DFT results

Task: estimate the PET-OMat-S (machine-learned potential) result for ordered SrSe₀.₂₅Te₀.₇₅ (space group #65).
Answer: lowest optical phonon at the zone centre (negative if imaginary) 49.75 cm⁻¹

Task: estimate the AM05 result for Al3GaC2O2 (space group Fmm2).
Answer: calculated smallest direct gap 1.250 eV

Q: What does r²SCAN give for the Hf-Zr-Rh-Ga compound HfZr₂Rh₆Ga₃ (space group #71) (remark: without LO-TO splitting)?
A: The top optical phonon is 225 cm-1.

Q: What does HSE06+D3(BJ) give for Sr3Bi2Se4Te2 (space group R-3m)?
A: The mean electron mass is 0.19 m_e.